Computed values

nickel monosilicide (NiSi) (Pmmn), (001) surface, d_slab = 18.7 Å
functional: WC
remark: doubtful: it includes the strain energy of another functional's geometry
specific surface energy: 2.09 J/m^2

AlInO3 (R3c)
functional: PBEsol
remark: without LO-TO splitting
maximum zone-center phonon frequency (no LO-TO splitting): 676 1/cm

ZrHf3Sr2Ba2O12 (P-1)
functional: r2SCAN
mean Zr–neighbor distance (6 nearest neighbors): 2.098 Å

cubic strontium fluoride, In on the Sr site, sublattice concentration 1/8
functional: PBE+D3
total spin moment per cell: 1 μ_B
maximum local spin moment: 0.859 μ_B

Pb4Sb (P-1), Sn on the Pb site (next to 10 Pb and 2 Sb), sublattice concentration 1/28
functional: r2SCAN
remark: doubtful: the cells may differ in a second way, such as a distortion that only some of them made, so their differences needn't come from the stated change
near-Fermi-level density of states (DOS, window half-width ≈ 0.4 eV): 0.519 states/eV per atom

Pb3C2Ge (P3m1), (11-20) surface, d_slab = 4.0 Å
functional: PBE
mean nearest-neighbor separation: 2.312 Å
extent of the slab's atomic coordinates along the surface normal: 3.368 Å
shortest interatomic distance: 2.201 Å

delta-titanium hydride (Fm-3m), (111) surface, d_slab = 17.9 Å
functional: PBE
near-Fermi-level density of states (DOS, window half-width ≈ 0.2 eV): 0.677 states/eV per atom

VSnSe4 (P2/m), sheet, 2 layers
functional: PBE+D3(BJ)
cleaving energy: 0.48 J/m^2

CdCl2 (R-3m), sheet, 5 layers
functional: LDA
remark: doubtful
hole effective mass m_h* harmonically averaged over directions: 5.090 m0

CoNiSi (Pnma), (100) surface, 9.8 Å film
functional: LDA
near-Fermi-level density of states (DOS, window half-width ≈ 0.2 eV): 0.932 states/eV per atom

Al2CuAg (Pmm2)
functional: r2SCAN
near-Fermi-level density of states (DOS, window half-width ≈ 0.4 eV): 0.235 states/eV per atom

delta-gallium selenide, 2D sheet, N = 2 layers
functional: PBE0@PBE
IP: 6.21 eV
expt.: GaSe (phase not stated): ionisation energy = 5.4 eV